Within PBEsol, C at the Ir/SiO2 coincidence phase boundary, (111) plane of Ir against the O-terminated (0001) plane of α-quartz SiO2 (solute coverage 1 atom per 0.83 nm², 13:4 coincidence cell, 13.9° rotation, SiO2 strained -0.4% and -0.4%) (remark: not checked against measurements; an idealized interface, with no sites tried inside the SiO2; the partner has distorted; may depend strongly on the coverage) is found to have an E_seg at the most stable segregation site, relative to an interstitial site in bulk Ir (negative if bound) of -2.46 eV.